HSE06 predicts that a defect pair of a substitutional C impurity at the O site and a substitutional Mg impurity at the Zr site in baddeleyite (zirconia) (charge +1, spin 1/2, on the O site with 3 Zr at a mean 2.09 Å, about C1 symmetry, nucleus: Mg with 4 O at 1.95 to 2.05 Å and 1 C at 2.10 Å, part of the defect, 2.1 Å from the atom with the most spin) (remark: this charge is never the stable one) has a spin density integrated over the atom's Voronoi cell of 0.078 electrons, a PAW-sphere s spin population of the atom of 0.018 electrons, a p-projected spin magnetization within the atom's PAW sphere of 0.017 electrons and a d-projected spin magnetization within the atom's PAW sphere of 0.007 electrons.

DD-PBE0 on HSE06 geometries predicts that Hf on La's site next to Hf on La's site in hexagonal La2O3 in P-3m1 (charge -1, spin 1/2, about C1 symmetry, nucleus: La with 7 O at 2.29 to 2.66 Å, 6.62 Å from the atom with the most spin) (remark: this charge is never the stable one; the cell is far too small for this state) has a spin density integrated over the atom's Voronoi cell of 0.004 electrons.

r2SCAN on HSE06 geometries gives a substitutional In atom in cubic diamond (carbon) (charge +1, spin 1, about C3v symmetry, nucleus: C with 4 C at 1.48 to 1.56 Å, 1.48 Å from the atom with the most spin, mean of 3 alike) a spin density integrated over the atom's Voronoi cell of 0.003 electrons.

HSE06 gives a defect pair of a substitutional Be impurity at the Si site and a substitutional P impurity at the C site in 4H-silicon carbide (4H polytype, charge 0, spin 1/2, on the hexagonal site of Si and the quasi-cubic site of C, about C1 symmetry, nucleus: Si with 4 C at 1.86 to 1.90 Å, 4.56 Å from the atom with the most spin) a spin density integrated over the atom's Voronoi cell of 0.013 electrons, a PAW-sphere s spin population of the atom of 0.001 electrons, a p-projected spin magnetization within the atom's PAW sphere of 0.007 electrons and a d-projected spin magnetization within the atom's PAW sphere of 0.004 electrons.

DD-PBE0 on HSE06 geometries gives a defect pair of a substitutional Ga impurity at the Al site and a substitutional Zr impurity at the Al site in alpha-alumina (charge 0, spin 1/2, about C1 symmetry, nucleus: Zr with 6 O at 2.00 to 2.19 Å, part of the defect and with the most spin) (remark: this charge is never the stable one) a spin density integrated over the atom's Voronoi cell of 0.707 electrons.

r2SCAN on HSE06 geometries predicts that a defect pair of a substitutional Mg impurity at the Ti site and a substitutional N impurity at the O site in anatase titanium dioxide (charge 0, spin 1/2, about Cs symmetry, nucleus: N with 1 O at 1.36 Å and 2 Ti at 1.95 to 2.02 Å, part of the defect and with the most spin) has a spin density integrated over the atom's Voronoi cell of 0.664 electrons.

HSE06 gives a defect pair of a substitutional Ca impurity at the Hf site and a substitutional W impurity at the Hf site in m-hafnium oxide (charge -1, spin 1/2, about C1 symmetry, nucleus: Hf with 7 O at 2.04 to 2.23 Å, 3.41 Å from the atom with the most spin) a spin density integrated over the atom's Voronoi cell of 0.006 electrons, a PAW-sphere s spin population of the atom of 0.001 electrons and a d-projected spin magnetization within the atom's PAW sphere of 0.005 electrons.

DD-PBE0 on HSE06 geometries gives a defect pair of a substitutional S impurity at the As site and a missing Ga atom in zinc blende gallium arsenide (charge -1, spin 1/2, about Cs symmetry, nucleus: Ga with 4 As at 2.44 to 2.47 Å, 2.44 Å from the atom with the most spin, mean of 2 alike) a spin density integrated over the atom's Voronoi cell of 0.008 electrons.

HSE06 gives a defect pair of a substitutional B atom and a substitutional Te atom in diamond cubic silicon (charge 0, spin 1/2, about Cs symmetry, nucleus: Si with 3 Si at 2.34 Å and 1 Te at 2.64 Å, 4.21 Å from the atom with the most spin) (remark: the cell is far too small for this state; sensitive to the k-mesh) a spin density integrated over the atom's Voronoi cell of 0.068 electrons, a PAW-sphere s spin population of the atom of 0.001 electrons, a p-projected spin magnetization within the atom's PAW sphere of 0.021 electrons and a d-projected spin magnetization within the atom's PAW sphere of 0.001 electrons.

r2SCAN on HSE06 geometries gives a defect pair of a substitutional S impurity at the P site and a missing Ga atom in 3C-gallium phosphide (charge 0, spin 1, about C3v symmetry, nucleus: P with 4 Ga at 2.36 to 2.37 Å, 3.91 Å from the atom with the most spin, mean of 3 alike) a spin density integrated over the atom's Voronoi cell of 0.033 electrons.

DD-PBE0 on HSE06 geometries gives Nb on Si's site in zinc-blende SiGe in F-43m (an ordered alloy, charge -1, spin 1, about Td symmetry, nucleus: Si with 4 Ge at 2.39 to 2.40 Å, 7.87 Å from the atom with the most spin, mean of 12 alike) a spin density integrated over the atom's Voronoi cell of 0.001 electrons.

DD-PBE0 on HSE06 geometries gives a defect pair of a substitutional P impurity at the Si site and a substitutional Zr impurity at the Si site in α-quartz silica in P3221, trigonal (charge 0, spin 1/2, about C1 symmetry, nucleus: Si with 4 O at 1.60 to 1.63 Å, 3.0 Å from the atom with the most spin) (remark: this charge is never the stable one) a spin density integrated over the atom's Voronoi cell of 0.003 electrons.

DD-PBE0 on HSE06 geometries predicts that a defect pair of a substitutional Al impurity at the Ga site and a substitutional Zn impurity at the Ga site in wurtzite gallium nitride in P63mc, hexagonal (charge 0, spin 1/2, about C1 symmetry, nucleus: Ga with 4 N at 1.95 Å, 5.04 Å from the atom with the most spin) has a spin density integrated over the atom's Voronoi cell of 0.003 electrons.

PBEsol on HSE06 geometries gives a defect pair of a substitutional Ti impurity at the Hf site and a missing Si atom in hafnon (hafnium silicate) (charge -1, spin 1/2, about C2v symmetry, nucleus: Si with 4 O at 1.62 to 1.64 Å, 3.36 Å from the atom with the most spin, mean of 2 alike) a spin density integrated over the atom's Voronoi cell of 0.000 electrons.

r2SCAN on HSE06 geometries predicts that a substitutional Cd impurity at the Si site in beta-silicon nitride (charge 0, spin 1, about Cs symmetry, nucleus: Cd with 4 N at 2.03 to 2.13 Å, part of the defect, 2.1 Å from the atom with the most spin) has a spin density integrated over the atom's Voronoi cell of 0.041 electrons.

r2SCAN on HSE06 geometries gives a substitutional Os impurity at the Mg site in periclase (magnesium oxide) (charge -1, spin 1/2, about D4h symmetry, nucleus: Os with 6 O at 2.19 to 2.43 Å, part of the defect and with the most spin) a spin density integrated over the atom's Voronoi cell of 0.675 electrons.